When a film of MgAg(100) on Bi₂TeO₆(010) is calculated with r²SCAN+rVV10, the minimum interfacial distance is 1.95 Å and the interface dipole potential is -2.00 eV.

We ran r²SCAN+rVV10 with HSE06 band edges on GaTe/ZrNI bilayer and found that its ΔE_c (GaTe relative to ZrNI) is 0.727 eV.

We ran r²SCAN+rVV10 on a film of Cr₂AlC(101̄0) on LaSeF(101̄0), lattice match 2 (remark: this method failed a lab check: work of separation) and found that its interface separation energy is 0.380 J/m2.

When a film of BaSnO₃(100) on BaZrO₃(100) is calculated with r²SCAN+rVV10, the interface separation energy is 3.11 J/m2, the minimum interfacial distance is 2.03 Å and the interface dipole potential is 1.89 eV.

We ran r²SCAN+rVV10 on a film of ZrTe₃(001) on Au(110) and found that its interface separation energy is 1.21 J/m2, its minimum interfacial distance is 2.71 Å and its contact potential difference Φ(ZrTe₃) − Φ(Au) is -0.0579 eV.

We ran r²SCAN+rVV10 on a film of Ti₅Se₄(110) on YPd₃(110) and found that its interface separation energy is 1.91 J/m2, its minimum interfacial distance is 2.36 Å and its contact potential difference Φ(Ti₅Se₄) − Φ(YPd₃) is -0.891 eV.

We ran r²SCAN with HSE06 band edges on AlGaAs₂(001) with an ErAs overlayer (remark: this method failed a lab check: a barrier's change between two contacts on one III–V crystal; this method failed a lab check: a barrier's change between two nitrides or other such compounds on Si or Ge; 4f levels left out) and found that its n-type Schottky barrier height is 1.34 eV and its p-type Schottky barrier height is 0.399 eV.

When Ibam SiSe2(010) on Fdd2 Sr3P4(100), fit 3 is calculated with r²SCAN+rVV10 with HSE06 band edges, the ΔE_v (SiSe₂ relative to Sr₃P₄) is -0.873 eV and the ΔE_c (SiSe₂ relative to Sr₃P₄) is 0.283 eV.

We ran r²SCAN+rVV10 with HSE06 band edges on the InP(110)/Cs₂PbCl₆(110) heterointerface and found that its ΔE_v (InP relative to Cs₂PbCl₆) is 2.14 eV and its ΔE_c (InP relative to Cs₂PbCl₆) is 1.10 eV.

We ran r²SCAN+rVV10 with HSE06 band edges on the BaSe₃(001)/SrO(100) heterointerface and found that its ΔE_v (BaSe₃ relative to SrO) is -0.201 eV and its ΔE_c (BaSe₃ relative to SrO) is -3.12 eV.

We ran r²SCAN+rVV10 on a film of Bi(0001) on LaCuO₂(011̄2) and found that its minimum interfacial distance is 3.00 Å and its interface dipole potential is 0.522 eV.

When R3m InSe(0001) on F-43m BeTe(111)B is calculated with r²SCAN+rVV10 with HSE06 band edges, the ΔE_v (InSe relative to BeTe) is -1.04 eV and the ΔE_c (InSe relative to BeTe) is -2.30 eV.

We ran r²SCAN+rVV10 on Cmc21 Ag2GeS3(100) on F-43m ErAuSn(110) and found that its interface separation energy is 1.65 J/m2, its minimum interfacial distance is 2.55 Å and its interface dipole potential is 1.41 eV.

When a film of TiN(100) on TiNiSn(100) is calculated with r²SCAN+rVV10 (remark: this method failed a lab check: work of separation), the interface separation energy is 1.98 J/m2.

When the TaC(100)/RbAlF₄(001) interface is calculated with r²SCAN+rVV10 with HSE06 band edges (remark: this method failed a lab check: a barrier's change between two metals on one substrate), the n-type Schottky barrier height is 5.49 eV and the p-type Schottky barrier height is 4.17 eV.

We ran r²SCAN+rVV10 with HSE06 band edges on the Cu₂O(110)/Cs₂ZrCl₆(110) heterointerface and found that its ΔE_v (Cu₂O relative to Cs₂ZrCl₆) is 3.32 eV and its ΔE_c (Cu₂O relative to Cs₂ZrCl₆) is 0.353 eV.

We ran r²SCAN+rVV10 on a film of TaC(100) on BiOCl(001) (remark: this method failed a lab check: work of separation) and found that its interface separation energy is 0.468 J/m2.

When a film of Cr₂AlC(0001) on SnS(100) is calculated with r²SCAN+rVV10, the minimum interfacial distance is 2.20 Å and the interface dipole potential is 0.388 eV.

When a film of Al(111) on TiO₂(110) [P4₂/mnm], lattice match 3 is calculated with r²SCAN+rVV10, the minimum interfacial distance is 1.81 Å and the interface dipole potential is -0.954 eV.

When the Bi(0001)/BaO-terminated BaZrO₃(001) interface is calculated with r²SCAN+rVV10 (remark: this method failed a lab check: a work of adhesion's change between two substrates), the work of interfacial separation per unit area is 0.390 J/m2, the work of adhesion W_ad (at most 2γ_metal) is 0.392 J/m2 and the Young contact angle θ_Y is 74.9 deg.

When the Nd₂O₂Te(101)/hexagonal MoTe₂(0001) heterointerface is calculated with r²SCAN+rVV10 with HSE06 band edges (remark: 4f levels left out), the ΔE_v (Nd₂O₂Te relative to MoTe₂) is 0.983 eV and the ΔE_c (Nd₂O₂Te relative to MoTe₂) is 1.95 eV.

We ran r²SCAN+rVV10 with HSE06 band edges on the trigonal SiO₂(101̄0)/BiGaO₃(010) heterointerface and found that its ΔE_v (SiO₂ relative to BiGaO₃) is -1.64 eV and its ΔE_c (SiO₂ relative to BiGaO₃) is 3.29 eV.

When a film of SrZn₂P₂(0001) on InP(111)B is calculated with r²SCAN+rVV10, the interface separation energy is 1.15 J/m2, the minimum interfacial distance is 2.36 Å and the interface dipole potential is 0.292 eV.

When the Nb₆C₅(110)/Ge₂Sb₂Te₅(0001) interface is calculated with r²SCAN+rVV10 with HSE06 band edges (remark: this method failed a lab check: a barrier's change between two metals on one substrate), the n-type Schottky barrier height is 0.0721 eV and the p-type Schottky barrier height is 0.261 eV.